According to r2SCAN+rVV10, the reaction [C6H17NSi2]H* + Ru(EtCp)2 → [C6H17NSi2]Ru(EtCp)* + EtCpH (Ru(EtCp)2 = bis(ethylcyclopentadienyl)ruthenium) at a full inhibitor layer of hexamethyldisilazane (bound by SiMe3(NHSiMe3) → Si2C6H18N* + ½ H2; 1.9 per nm²), less one molecule per cell, on Ru (0001), bare (1.57 nm² cell) (remark: not checked against measurements; other bonds change too) has a ΔETS (vs. separated reactants) of 1.47 eV, a reaction energy before product desorption, relative to the separated reactants of 0.96 eV and a ΔEr for non-interacting reactants going to non-interacting products of 2.10 eV.
According to r2SCAN, an interstitial H atom next to Zr-site Al in monoclinic ZrO2 in P21/c, No. 14 (charge 0, atom: O with 3 Zr at 2.06 to 2.13 Å, 2.9 Å from the defect) has a QTAIM atomic charge of O in the ground state of -1.29 e and a Bader charge difference Δq of O (defective minus pristine crystal) of 0.07 e.